stibnite antimony trisulfide, K on the Sb site, Wyckoff 4c, CN = 6 (S), d_avg = 2.84 Å by r2SCAN+rVV10 → minimum K–S interatomic distance in charge state 0 2.96 Å, off-centre displacement of the K atom at charge 0 0.73 Å, minimum K–S interatomic distance in charge state -2 3.01 Å, off-centre displacement of the K atom at charge -2 0.55 Å